Within HSE06 ΔSCF on r2SCAN+rVV10 geometries, a surface Hf atom (bonded to 3 F and 4 O; 2.7 Å below the surface's top heavy atom; one of 3 alike) of fluorinated monoclinic HfO2(-111), with 18.3 F per nm² (remark: its lab check passed, but had no case like this; the surface is metastable, as it has a lower form; less sure for a transition metal in a compound) is found to have an E_B(Hf 4f7/2) − E_B(substrate Hf 4f7/2) of 0.82 eV.
Within r2SCAN meta-GGA, an O atom (bonded to 1 In and 2 Zn at 1.89 to 2.03 Å) in low-density a-InGaZnO4 (ρ = 4.75 g/cm³) (pristine, quenched model 8) (remark: such values missed their lab check; a learned potential made the glass) is found to have a ¹⁷O NMR quadrupolar coupling parameter C_Q of 4.97 MHz and a quadrupolar asymmetry parameter η_Q of 0.29.
Within PBEsol + Landauer transport, the (41-52) twin boundary in WC-type MoP (remark: the same calculation in r2SCAN missed its lab check on pure metals' clean boundaries) is found to have a RA of 2.55 fΩ m², a R̄ of 62.3 % and a Landauer G/A of 0.2444 ×10¹⁵ S/m².
An O atom (bonded to 3 In; 2.94 Å from the defect) at interstitial H (charge -1; as H on metal; nearest metals Zn at 1.6 Å, Ga at 1.8 Å, In at 3.0 Å, Zn at 3.5 Å and In at 3.5 Å) in amorphous In-Ga-Zn oxide (In:Ga:Zn = 2:1:2) was studied in r2SCAN meta-GGA (remark: such values missed their lab check; a learned potential made the glass; usually not the lowest form at this charge; includes a lasting rearrangement of the glass), where its ¹⁷O NMR quadrupolar coupling parameter C_Q equals 5.56 MHz and its quadrupolar asymmetry parameter η_Q equals 0.25.
Within HSE06 + Boltzmann transport with a constant relaxation time, cubic Ca6Ag16N (Im-3m, #229) (r2SCAN-relaxed structure) (remark: the same calculation in r2SCAN missed its lab check on Hall coefficients for a constant mean free path; the mean Hall coefficient's sign depends on the scattering that is assumed) is found to have a low-field Hall coefficient R_0 at T = 295 K of 1.20 ×10⁻¹⁰ m³/C.
Within transition-state theory on ωB97M-V//r2SCAN+rVV10, the reaction [C4H11O3P]* + Ru(tmm)(CO)3 → [C4H11O3P]Ru(tmm)(CO)2* + CO (Ru(tmm)(CO)3 = tricarbonyl(trimethylenemethane)ruthenium) at a full inhibitor layer of butylphosphonic acid (bound by BuPO3H2 + OH* → PC4H10O3* + H2O; 3.4 per nm²) on a-TiO2 slab with 4.1 surface OH per nm² (1.46 nm² surface unit cell, gas-phase pressure of 10 Pa) (remark: not checked against measurements; an unconfirmed saddle; one patch of a glass that a learned potential made; the separated products may be too high; with estimated vibrations) is found to have a base-10 logarithm of the per-site net rate in s⁻¹ at 150 °C, assuming no competing reactions of -11.6, a base-10 logarithm of the per-site net rate in s⁻¹ at 250 °C, assuming no competing reactions of -9.6 and a base-10 logarithm of the per-site net rate in s⁻¹ at 350 °C, assuming no competing reactions of -8.2.
Within DFT-LDA, rutile-type TiO2 with 2 substitutional Ga on the Ti sublattice and 1 vacancy on the O sublattice per 8-formula-unit cell (lowest-energy configuration found, (101) film coherently strained to SnO2, space group P1, ideal rutile axes) (remark: not checked against measurements; for one orientation of the dopants; undoped rutile TiO2 comes out much too soft; includes local shifts around the defects) is found to have an average a-axis polar displacement of titanium atoms of 0.131 angstrom, a b component of the average Ti polar displacement of 0.078 angstrom and a mean polar off-centring of titanium along the c axis of 0.093 angstrom.
indium-doped wurtzite AlN (16.7% of cation sites) (zero pressure, one Al40In8N48 SQS) was studied in DFT-LDA (remark: the same calculation in r2SCAN+rVV10 missed its lab check), where its high-frequency dielectric constant perpendicular to the c axis equals 4.87 and its high-frequency dielectric constant parallel to the c axis equals 5.10.
the elementary step Mo(C6H6)(CO)3* → Mo(C6H6)(CO)2* + CO* on Mo(110) at an O precoverage of 11.4 nm⁻² (supercell area of 1.75 nm²) was studied in harmonic transition-state theory on r2SCAN+rVV10//rev-vdW-DF2 (remark: the same calculation in rev-vdW-DF2 missed its lab check on clean surfaces' barriers; the layer rearranges into a higher form than its reference, and a lower one may exist; the layer has a lower arrangement that the search missed), where its log10 k_f(200 °C) in s⁻¹ equals 9.2, its log10 k_f(300 °C) in s⁻¹ equals 9.8, its log10 k_f(400 °C) in s⁻¹ equals 10.2 and its log10 of the reverse reaction rate per site in s⁻¹ at unit coverages and 300 °C equals -0.2.
The reaction O-H* + MoCl5 → O-MoCl4* + HCl at a full inhibitor layer of butanethiol (bound by BuSH + OH* → C4H9S* + H2O; 4.1 per nm²), less one molecule per cell, on amorphous MoO3 with 4.1 OH per nm² (a model of molybdenum's native oxide) (1.46 nm² cell) was studied in optB88-vdW//r2SCAN+rVV10 (remark: not checked against measurements; from a constrained structure, not a true saddle; one patch of a glass that a learned potential made; the products lie above the transition state), where its transition-state energy relative to the separated reactants equals -0.70 eV and its shift of the transition-state energy by the inhibitor, inhibited less uninhibited surface, each at its best site equals -0.26 eV.
a regular Al-O bond near the interface of amorphous Al2O3 on amorphous InGaZnO4 (0.1 Å into the amorphous InGaZnO4 from interface 1, total charge 0, reaction: Al-O + H2 → Al-H + H-O) was studied in HSE06 hybrid DFT (remark: one path at one site in one model; the bonds that change differ from those named; not checked against measurements), where its reaction energy (negative = exothermic) equals 1.58 eV.
Within rev-vdW-DF2//r2SCAN+rVV10, the reaction Sn* + 4 Hhfac(g) → Sn vacancy holding 4 H + Sn(hfac)4(g) at a top Sn atom (originally bonded to 5 O) on bare (110) surface of rutile SnO2 (1.29 nm² supercell) (remark: r2SCAN+rVV10 missed its lab check on which materials etch; sensitive to the slab's thickness) is found to have a total reaction energy per atom removed of -1.47 eV.
Within r2SCAN meta-GGA, an O vacancy near the interface of SiO2 on relaxed Si0.25Ge0.75(001) (0.1 Å into the Si0.25Ge0.75 from interface 1, total charge 0, reaction: Si-Si + H2 → Si-H + H-Si) (remark: one path at one site in one model; the reactants have a lower arrangement; not checked against measurements) is found to have a relative energy of the initial state (zero: separated neutral site and H2 gas molecule) of 0.71 eV.
Within CCSD(T)//ωB97X-D3(BJ), the gas-phase electron-impact dissociative ionization CFBrI2 + e⁻ → F⁺ + CBrI2 + 2e⁻ is found to have a thermodynamic threshold energy at 0 K of 21.57 eV.
Ga on Al's site next to a vacancy of N in wurtzite AlN (P63mc) (charge +1, atom: N with 3 Al at 1.88 to 1.90 Å and 1 Ga at 1.96 Å, 2.0 Å from the defect) was studied in PBEsol ΔSCF on r2SCAN geometries (remark: such values missed their lab check), where its N 1s core-level binding energy shift from the defect-free crystal equals 0.45 eV.
Within r2SCAN+rVV10//rev-vdW-DF2, CC(O)O* dissociation into CO2* and C* on Cu(111) (remark: not checked against measurements) is found to have a reaction energy relative to isolated adsorbed species, without coadsorbate interactions of 0.47 eV.
Within r2SCAN meta-GGA, the recoil ejection of H from the surface of β-Si3N4(0001) with 6.0 Cl and 6.0 NH per nm² (momentum imparted along the outward normal to H lying 1.01 Å below the uppermost atom and held to the surface by 1 H-N bond, 1.50 nm² surface cell at 0 K) is found to have a H–N distance (bond to the surface, before recoil) of 1.01 angstrom, a QTAIM charge of the kicked H atom prior to the kick of 0.48 e and a mean Bader charge on the bonded N neighbors before the kick of -2.01 e.
Within HSE06+rVV10 on r2SCAN+rVV10 geometries, single V atom on freestanding monolayer 1H-MoS2 with one Mo and three adjacent S atoms removed from the upper face (where the adatom comes to rest from above, 2D periodic sheet model with 77 atoms) is found to have an absolute HOMO level on the vacuum scale, atom side of -6.13 eV and an energy of the lowest unoccupied state referenced to the atom-side vacuum level of -5.04 eV.
Within PBEsol ΔSCF on r2SCAN+rVV10 geometries, a surface Ru atom (bonded to 3 H and 9 Ru, and to Si of the adsorbate; 0.3 Å above the adsorbate-free surface's top heavy atom) beside reacted SiI4 (split into I3Si (on Ru) and I (on Ru)) on Ru(0001), with a full layer of H in fcc hollows (coverage 0.99 per nm²) (remark: its lab check passed, but had no case like this; other products may be lower) is found to have a Ru 3d5/2 core-electron binding energy (CEBE) from E_F on a scale anchored to one measured line of 279.84 eV and an E_B(Ru 3d5/2) − E_B(substrate Ru 3d5/2) of -0.15 eV.
Within r2SCAN meta-GGA, wurtzite Al0.75Sc0.25N with Y on 16.7% of the cation sites ((0001) film at +1% biaxial strain, one quasi-random Al28Sc12Y8N48 cell) (remark: not checked against measurements) is found to have a basal-plane static dielectric constant at fixed strain of 10.52 and a static k value along c at fixed strain of 15.14.
the gas-phase EI fragmentation pathway ZnCl2(PH3) + e⁻ → [ZnCl2]⁺ + PH3 + 2e⁻ was studied in ωB97M-V//ωB97X-D3(BJ) (remark: not checked against measurements), where its thermodynamic threshold energy at 0 K equals 12.11 eV.
the gas-phase dissociative ionization e⁻ + AlMe2Br → AlMe2 + Br⁺ + 2 e⁻ was studied in B2GP-PLYP-D3(BJ)//ωB97X-D3(BJ) (remark: not checked against measurements), where its thermodynamic threshold energy at 0 K equals 16.21 eV.
BBB(ads) → B2(ads) + B(ads) on Si-terminated CoSi2(111) was studied in harmonic transition-state theory on rev-vdW-DF2 (remark: this method missed its lab check on barriers; the saddle has no imaginary mode on a rigid slab; the surface itself rearranges; a lower path, on which other bonds change too, may exist), where its log10 of the reverse reaction rate per site in s⁻¹ at unit coverages and 300 °C equals 3.6.
o-HfO2 (Pca2₁, polar) with 1.56% of O sites vacant and uncompensated (monodomain (111) epilayer, biaxial strain ε_∥ = -2%, Hf32O63 cell, longest lattice axis as 1, direction of P from the fluorite parent as 3) was studied in DFT-LDA (remark: not checked against measurements), where its elastic stiffness C44 equals 99 GPa, its elastic stiffness C55 equals 111 GPa and its elastic stiffness C66 equals 154 GPa.